Within DFT-HSE06, a cubic AgPtZrMg(110) slab [F4̄3m] (9.3 Å thick layer) is found to have a density of states within about 0.2 eV of the Fermi level of 0.489 states/eV per atom.
Within DFT-PBEsol, triclinic Ir₂Ca₅SrO₁₂ [P1] (remark: doubtful) is found to have a volume of 14.0 Å³ per atom.
Neutral V_O (site 2 of 5) in monoclinic magnesium chromate [C2/m] (supercell size: 24 atoms) was studied in PBEsol+U, where its net spin moment of the cell equals 2 μB and its largest spin moment on one atom equals 2.239 μB.
A sheet of tetragonal titanium monotelluride [P4/nmm] (number of layers: 2) was studied in rVV10, where its density of states within about 0.2 eV of the Fermi level equals 0.919 states/eV per atom.